compound; space group; case; theory; remark; isotropic ¹⁷⁷Hf hyperfine coupling a [MHz]; axial ¹⁷⁷Hf hyperfine coupling b (A∥ = a + 2b) [MHz]
HfO2; Pca21; vacancy of Hf, charge -3, spin 1/2, about C1 symmetry, nucleus: Hf with 7 O at 2.00 to 2.27 Å, 2.12 Å from the atom with the most spin; HSE06 hybrid DFT; "this charge is never the stable one; the electron may be partly the host's own; the isotropic part lacks core polarization"; -22.3; -0.70